alpha-molybdenum disilicide (#139) was studied in r²SCAN+rVV10 with HSE06's edges, where its electron barrier height Φ_e of the Schottky contact to GaN(101̄0), calculated with r2SCAN+rVV10 and HSE06 band-edge positions equals 0.99 eV and its Schottky barrier E_F − E_V at the junction with GaN(101̄0) (r2SCAN+rVV10, HSE06-corrected band edges) equals 2.25 eV.